Computed values

[rev-vdW-DF2 on r²SCAN+rVV10 geometries] Ga2O3 (amorphous), reaction Ga-O + HCl → Ga-Cl + H-O of one molecule with one Ga-O bond, lowest obtained in a survey of bonds of the same type (remark: the same calculation in r2SCAN+rVV10 missed its lab check on reaction energies; a learned potential made the glass; the search is unsure in glasses with a metal; the attacked bond doesn't fully break): reaction energy (from the free gas and the empty glass, negative if favourable) = -1.36 eV
[HSE06-D3(BJ)//r²SCAN+rVV10] OH- and H-covered (10-10) face of AlN (one OH on each topmost aluminum, one H on each topmost nitrogen), etch step *NH + HI(g) → I (held as an anion, near the surface but with no covalent bond to it) + *NH-H (HI splitting its H-I bond), 0.93 nm² supercell (remark: not checked against measurements; other bonds change too; the surface is metastable, as it has a lower form): reaction energy (from the separated reactants to the product) = -1.08 eV
[rev-vdW-DF2] the reaction Rh(acac)(CO)2* → Rh(CO)2* + acac* on Rh(100), acac: acetylacetonate (remark: this method puts whole depositions too far uphill): reaction energy (each species adsorbed separately) = 0.15 eV
[rev-vdW-DF2//r²SCAN+rVV10] clean InN(11-20), reaction SiH4(g) → SiH3* + H* (dissociative adsorption; SiH3 goes to the N atom and H to the In atom) at two bonded surface atoms (bare In and bare N), 1.40 nm² cell (remark: not checked against measurements): reaction energy (from the separated reactants to the product) = -1.85 eV
[RPBE//rev-vdW-DF2] the reaction Hf(cyclo[C(CH2)CHCHCHCH])(CH3O)(MeCp)(CH3)* → Hf(CH3O)(MeCp)(CH3)* + cyclo[C(CH2)CHCHCHCH]* on Hf/N-terminated HfN(100) (remark: this method puts whole depositions too far uphill; an adsorbate's ring lies on the surface, and has nearly left its metal): reaction energy (each species adsorbed separately) = -0.58 eV
[rev-vdW-DF2] formation of NH2NH* and H* from N2H4* on the Ru(10-15) slab with Cp preadsorbed at a surface density of 1.8 nm⁻², 1.69 nm² surface supercell (remark: not checked against measurements): reaction energy (each species adsorbed separately) = -0.59 eV
[RPBE//rev-vdW-DF2] elementary step Si2H6* + I* → SiH3SiH2* + HI* on Si/Ti-terminated Ti5Si3(0001) (remark: not checked against measurements; the program warned about an electronic state): reaction energy (each species adsorbed separately) = 2.17 eV
[r²SCAN+rVV10] otherwise adsorbate-free β2(2×4) GaAs(001), reaction PH2* + H* → PH* + H2(g) (elimination from an adsorbed fragment; the group's H leaves with the other site's H) at a threefold atom at the trench's edge and the dimer atom that it bears (Ga-PH2 and As-H), surface cell area 2.55 nm² (remark: not checked against measurements; the path's product lies well above the lowest): reaction energy (to the separated products) = 1.56 eV, reaction energy (to the adsorbed products, before desorption) = 1.49 eV, desorption energy of the gaseous product = 0.07 eV
[r²SCAN+rVV10] (110) surface of NiAl with 1.1 terrace Br per nm², etch step *Ni + *Br → NiBr(g) (the Ni is an adatom, and takes Br from the terrace), surface unit cell of 0.92 nm² (remark: not checked against measurements; another form of the site takes a further ligand with no barrier): reaction energy (to the adsorbed products, before desorption) = -0.34 eV
[HSE06-D3(BJ)//r²SCAN+rVV10 with a ωB97M-V cluster correction] Si0.5Ge0.5(100)-(2×1), with one F on each dimer atom, etch step (*Ge)(*Si)(*SiF)GeF + H(g) → (*Si)(*SiF)GeHF + *Ge• (H• breaking the Ge-Ge back bond), at a site with one Ge that starts bonded to F at 1.75, Si at 2.40, Si at 2.47 and Ge at 2.43 Å, whose 2.43 Å bond breaks, 1.22 nm² cell (remark: not checked against measurements; one random arrangement of the alloy): reaction energy (from the separated reactants to the product) = -1.09 eV
[rev-vdW-DF2//r²SCAN+rVV10] fluorinated monoclinic HfO2(-111), with 18.3 F per nm², ligand transfer F* + CCl4 → Cl* + CFCl3, which hands Cl to a top Hf atom (originally bonded to 5 F and 3 O), 1.31 nm² cell (remark: not checked against measurements; other bonds change too; the product has a lower form; the starting site has a lower form; the surface is metastable, as it has a lower form): reaction energy (from the separated reactants to the separated products) = 1.09 eV, desorption energy of the gaseous product = 0.43 eV
[r²SCAN+rVV10] hydrogenated amorphous SiCN with 21 atomic percent hydrogen (simulated as Si46N32C26H28), reaction Si-H + HCl → Si-Cl + H2 of one molecule with one Si-H bond, lowest obtained in a survey of bonds of the same type (remark: this method missed its lab check on reaction energies; the glass is a bond-switching model; this glass's gap and easiest reactions may be those of defects): reaction energy (from the free gas and the empty glass, with the by-product removed to the gas, negative if favourable) = -1.20 eV
[rev-vdW-DF2] the reaction SiIN(C(CH3)(NCH3))(CH3)* → SiN(C(CH3)(NCH3))(CH3)* + I* on Co/Si-terminated CoSi2(110) (remark: not checked against measurements): reaction energy (each species adsorbed separately) = -0.69 eV
[PBE0-D3(BJ) on r²SCAN+rVV10 geometries] amorphous Si:H at 10 at.% H concentration (cell composition H12Si108), reaction Si-H + CH3OH → Si-OCH3 + H2 of one molecule with one Si-H bond, cleaving one typical 1.5 Å bond, attacked Si center with r_Si–H = 1.50 Å and r_Si–Si = 2.38/2.39/2.41 Å, leaving H coordinated by 1 Si (remark: the same calculation in r2SCAN+rVV10 missed its lab check on reaction energies; a learned potential made the glass; some cells of the glass have a lower form): reaction energy (from the free gas and the empty glass, with the by-product removed to the gas, negative if favourable) = 0.07 eV
[rev-vdW-DF2] bond-breaking step that turns adsorbed CCOH into adsorbed CCO plus hydrogen adatom on Al/Ru-terminated RuAl(110) (remark: not checked against measurements): reaction energy (each species adsorbed separately) = -0.75 eV
[r²SCAN+rVV10] Ge(110) surface with each topmost Ge atom bonded to one H atom, etch step (*Ge)(*GeH)GeBr2 + HBr(g) → (*Ge)GeBr3 + *GeH2 (HBr breaking the Ge-Ge chain bond; once the site has reacted with 1 HBr), 1.36 nm² supercell (remark: not checked against measurements; other bonds change too): reaction energy (from the separated reactants to the product) = -0.06 eV
[RPBE//rev-vdW-DF2] reaction (Cp)* → cyclo[CCHCHCHCH]* + H* on Ni-terminated δ-Ni2Si(100) (axes b < a < c) precovered with 15.3 Si per nm², 1.05 nm² surface supercell (remark: not checked against measurements; the surface itself rearranges): reaction energy (each species adsorbed separately) = -0.18 eV
[optB88-vdW//rev-vdW-DF2] Mo(NH3)P(PF3)2* → Mo(NH3)P(PF3)* + PF3* on the Mo/N-terminated β-Mo2N(001) surface (remark: this method puts whole depositions too far uphill): reaction energy (each species adsorbed separately) = 0.21 eV
[rev-vdW-DF2] dissociation of adsorbed SiHCl3 into adsorbed SiHCl2 and adsorbed Cl on the Si-terminated (011) surface of PtSi (b < a < c setting) precovered with 15.8 Si per nm², 1.58 nm² surface supercell (remark: not checked against measurements; the surface itself rearranges; the layer rearranges into a lower form than its reference; the layer rearranges into a higher form than its reference, and a lower one may exist; the search may have missed a lower arrangement of the layer): reaction energy (each species adsorbed separately) = -1.18 eV
[HSE06-D3(BJ)//r²SCAN+rVV10] α-AlF3(01-12) at its sixfold-coordinated site, ligand transfer F* + AlCl(CH3)2 → Cl* + AlF(CH3)2, which hands Cl to a top Al atom (originally bonded to 6 F; already with 1 Cl in place of as many F), surface unit cell of 1.92 nm² (remark: not checked against measurements; the ligand ends on another atom): reaction energy (from the separated reactants to the separated products) = 0.10 eV
[optB88-vdW//rev-vdW-DF2] dissociation of adsorbed HCOOH into adsorbed COOH and H on CO-precovered Mo(321) (9.0 CO per nm²), 1.11 nm² surface supercell (remark: not checked against measurements; the surface itself rearranges; the layer rearranges into a higher form than its reference, and a lower one may exist; the layer has a lower arrangement that the search missed; the search may have missed a lower arrangement of the layer): reaction energy (each species adsorbed separately) = -0.35 eV
[rev-vdW-DF2] cyclo[C(CHCH2)CHCHCHCH]* -> cyclo[C(CHCH)CHCHCHCH]* + H* on Al-terminated Ni2Al3(10-11) (remark: not checked against measurements): reaction energy (each species adsorbed separately) = 0.35 eV
[r²SCAN+rVV10] Nb2O5 (amorphous), reaction Nb-O + HBr → Nb-Br + H-O of one molecule with one Nb-O bond, a single typical 1.91 Å bond between the attacked Nb (bound to 5 O) and the leaving O (bound to 2 Nb, bond angle 151°) (remark: this method missed its lab check on reaction energies; a learned potential made the glass; other bonds change too; the search is unsure in glasses with a metal; the molecule splits at another bond first; the attacked bond doesn't fully break): reaction energy (from the free gas and the empty glass, negative if favourable) = -0.11 eV
[optB88-vdW//rev-vdW-DF2] reaction Al(Me-amd)Cl2* → Al(Me-amd)Cl* + Cl* on Al/Cu-terminated η2-CuAl(001) (axes b < c < a), Me-amd: N,N'-dimethylacetamidinate (remark: this method puts whole depositions too far uphill): reaction energy (each species adsorbed separately) = -0.63 eV
[RPBE//rev-vdW-DF2] reaction Ti(CH3)2(Cp)* → Ti(CH3)(Cp)* + CH3* on Si-terminated TiSi(210) (axes b < c < a) (remark: this method puts whole depositions too far uphill): reaction energy (each species adsorbed separately) = -0.25 eV
[rev-vdW-DF2//r²SCAN+rVV10] MgF2 (110) surface, ligand transfer F* + SnCl4 → Cl* + SnFCl3, which hands Cl to a top Mg atom (originally bonded to 5 F), surface unit cell of 1.58 nm² (remark: not checked against measurements; the product has a lower form): reaction energy (from the separated reactants to the separated products) = 1.50 eV, desorption energy of the gaseous product = 1.96 eV
[r²SCAN+rVV10//rev-vdW-DF2] MoO(OH)Br2* dissociation to MoO2Br2* and H* on Mo/Si-terminated t-MoSi2(110) (remark: this method puts whole depositions too far uphill): reaction energy (each species adsorbed separately) = 0.06 eV
[HSE06-D3(BJ)//r²SCAN+rVV10] amorphous InGaZnO4 with 6.9 × 10¹⁴ OH groups/cm², reaction O-H* + ZrCl4 → O-ZrCl3* + HCl (first ligand exchange), 1.16 nm² surface cell (remark: not checked against measurements; one patch of a glass that a learned potential made; other bonds change too): reaction energy (from the separated reactants to the separated products) = -1.49 eV, reaction energy (from the separated reactants to the adsorbed products, before desorption) = -1.81 eV, desorption energy of the gaseous product = 0.33 eV
[r²SCAN+rVV10] bare θ-TaN(0001), ending in Ta, etch step O3(g) → O (on 3 Ta) + O2 (near the surface, with no covalent bond to it) (O3 breaking its O-O bond), 0.89 nm² cell (remark: not checked against measurements; its electronic state is in doubt; the surface is metastable, as it has a lower form): reaction energy (from the separated reactants to the product) = -7.76 eV
[r²SCAN+rVV10//rev-vdW-DF2] CHCH(CH)O* → CHCHO* + CH* on Ir(100) (remark: not checked against measurements): reaction energy (each species adsorbed separately) = -1.51 eV
[r²SCAN on r²SCAN+rVV10 geometries] organosilicate glass (SiCOH) with CH2 as a quarter of its bridges (modelled as Si32C16O48H32), reaction Si-C + CH3OH → Si-OCH3 + H-C of one molecule with one Si-C bond, at one 1.84 Å bond picked for a low product, with the attacked Si bonded to 3 O and 1 C, and the leaving C to 2 H and 2 Si at angles of 106°, 111° and 117° to the bond (remark: the same calculation in r2SCAN+rVV10 missed its lab check on reaction energies; the glass is a bond-switching model): reaction energy (from the free gas and the empty glass, negative if favourable) = -1.00 eV
[r²SCAN+rVV10//rev-vdW-DF2] SiH4* → SiH3* + H* on a NiSi(111) slab (Ni/Si-terminated) with a preadsorbed EtCp coverage of 1.9 nm⁻², 1.54 nm² surface supercell (remark: not checked against measurements; an adsorbed state may be short-lived): reaction energy (each species adsorbed separately) = -1.39 eV